Computed values

formula  symmetry  method  highest magnetic moment on any atom [μ_B]  volume magnetization μ_0M [T]  lowest energy among non-FM spin configurations, referenced to FM [meV per magnetic atom]
ordered Cr2Se0.5S2.5  Iba2  r2SCAN+rVV10  2.82  0.78  26
Cu2NiWO5  P-1  r2SCAN+U  1.70  0.00  -6